DFT results

r²SCAN gives a neutral Li interstitial in CdZn4Se4Te in Cm (30-atom cell, from the pure elements) a defect formation energy of 0.22 eV.
r²SCAN+SOC gives a neutral vacancy on the zinc sublattice in BaSr2Zn in P4mm (32-atom cell, from the pure elements) (remark: doubtful: it includes the strain energy of another functional's geometry) a defect formation energy of 0.63 eV.
HSE predicts that a neutral vacancy on the oxygen sublattice in La2O in P4/mmm (24-atom cell, La-rich) (remark: doubtful: it includes the strain energy of another functional's geometry) has a defect formation energy of 0.58 eV.
HSE predicts that a neutral Se vacancy (site 1 of 8) in Cd7HgSe8 in P3m1 (48-atom cell, from the pure elements) (remark: doubtful: it includes the strain energy of another functional's geometry) has a defect formation energy of 3.17 eV.
rVV10 predicts that neutral rhenium on the sulfur site (site 2 of 4) in TaNb2ReS8 in Imm2 (24-atom cell, from the pure elements) has a defect formation energy of 4.55 eV.
r²SCAN predicts that a neutral O interstitial in KTaO3 in Pm-3m (40-atom cell, from the pure elements) has a defect formation energy of 2.08 eV.
GGA-PBEsol predicts that a neutral Y vacancy in YAlSi2 in P-3m1 (32-atom cell, from the pure elements) (remark: doubtful) has a defect formation energy of 3.43 eV.
LDA predicts that a neutral vacancy on the nitrogen sublattice in Sc4SnN2S in P-6m2 (32-atom cell, from the pure elements) (remark: doubtful: it includes the strain energy of another functional's geometry) has a defect formation energy of 5.39 eV.
SevenNet-0 (machine-learned potential) predicts that a neutral vacancy on the rhodium sublattice in La2Rh3Ge in P6_3/mmc (36-atom cell, from the pure elements) has a defect formation energy of 1.70 eV.
r²SCAN+rVV10 gives neutral palladium on the selenium site in a sheet of PdSeO3 (40-atom cell, from the pure elements) a defect formation energy of 3.42 eV.
GGA-PBEsol gives a neutral aluminum self-interstitial in CaAu8Al4 in C2/m (26-atom cell, from the pure elements) a defect formation energy of 0.44 eV.
OFR2 predicts that a neutral vacancy on the hafnium sublattice in Al4HfZr2C6 in R3m (52-atom cell, from the pure elements) (remark: doubtful: it includes the strain energy of another functional's geometry) has a defect formation energy of 8.76 eV.
HSE gives a neutral vacancy on the magnesium sublattice in Ca2MgZn3 in P6_3/mmc (36-atom cell, from the pure elements) (remark: doubtful: it includes the strain energy of another functional's geometry) a defect formation energy of 1.13 eV.
mBEEF predicts that a neutral Mn vacancy in Cs3MnH5 in I4/mcm (36-atom cell, from the pure elements) (remark: doubtful: it includes the strain energy of another functional's geometry) has a defect formation energy of 5.18 eV.
MACE-MPA-0 (machine-learned potential) gives a neutral vacancy on the selenium sublattice (site 1 of 2) in Hg3Zn5S6Se2 in P3m1 (48-atom cell, from the pure elements) a defect formation energy of 0.74 eV.
HSE gives a neutral In-on-Ga antisite (site 3 of 4) in InGa4NAs4 in Cm (30-atom cell, from the pure elements) (remark: doubtful: it includes the strain energy of another functional's geometry) a defect formation energy of 0.56 eV.
GGA-PBEsol predicts that neutral oxygen in an interstitial position in Al5AsSb4 in Imm2 (50-atom cell, from the pure elements) has a defect formation energy of -1.87 eV.
vdW-DF3-opt2 gives a neutral Zr vacancy (13-fold site) in MgZr2Pt in P4mm (32-atom cell, from the pure elements) (remark: doubtful: it includes the strain energy of another functional's geometry) a defect formation energy of 3.38 eV.
HSE predicts that a neutral nitrogen self-interstitial in HfZr3V2N6 in P-1 (24-atom cell, from the pure elements) (remark: doubtful: it includes the strain energy of another functional's geometry) has a defect formation energy of 3.42 eV.
MS1 gives a neutral indium self-interstitial in La10In3Sb3 in P-62m (32-atom cell, from the pure elements) (remark: doubtful: it includes the strain energy of another functional's geometry) a defect formation energy of -1.15 eV.
PET-OMat-S (machine-learned potential) predicts that a neutral indium self-interstitial in Ca2RhIn3 in P6_3/mmc (36-atom cell, from the pure elements) (remark: doubtful: a label or description may not fit the structure that was computed) has a defect formation energy of 1.34 eV.
optB88-vdW predicts that a neutral vacancy on the zinc sublattice in Zn2Si3O8 in C2/m (26-atom cell, from the pure elements) (remark: doubtful: it includes the strain energy of another functional's geometry) has a defect formation energy of 4.76 eV.
vdW-DF2 predicts that a neutral vacancy on the arsenic sublattice (site 4 of 7) in In4GaAl2As7 in Cm (42-atom cell, from the pure elements) (remark: doubtful: it includes the strain energy of another functional's geometry) has a defect formation energy of 1.22 eV.
r²SCAN predicts that a neutral vacancy on the oxygen sublattice (5-fold site) in Sr4PbO5 in I4 (40-atom cell, from the pure elements) has a defect formation energy of 4.57 eV.